DFT results

We ran LAK on r²SCAN geometries on a Zn atom (bonded to 5 O; 3.68 Å from the defect) at interstitial H (charge +1; as a hydroxyl; nearest metals Zn at 2.5 Å, Zn at 2.5 Å, In at 2.7 Å, Ga at 3.0 Å and Ga at 3.0 Å) in amorphous InGaZnO4 generated with a cooling rate of 270 K/ps (remark: such values missed their lab check; a learned potential made the glass) and found that its quadrupole coupling C_Q of ⁶⁷Zn is 21.8 MHz.